First-principles data

[HSE06] H interstitial near the interface of fully strained Al0.5Ga0.5N on GaN(0001), GaN side of interface 1 ((0001) Ga face, adjoining Al0.5Ga0.5N), distance 5.3 Å, bonded neighbors 1 N for charge +1 and 3 Ga for charge -1 (remark: one site in one model; its depth differs with its charge; this method missed its lab check): Hubbard U of the defect level, U_eff, with q = 0 as the middle charge state = -1.76 eV
[r2SCAN+rVV10] nonpolar orthorhombic Pbcn polymorph of Hf0.5Zr0.5O2, epitaxially strained to the (101) plane of the polar phase at +3% biaxial strain, in its own lowest-energy orientation, single Hf16Zr16O64 SQS (remark: not checked against measurements): shortest axis of the pseudocubic unit cell = 4.959 Å, intermediate edge length of the pseudocubic cell = 5.191 Å, long-axis lattice parameter of the pseudocubic cell = 5.672 Å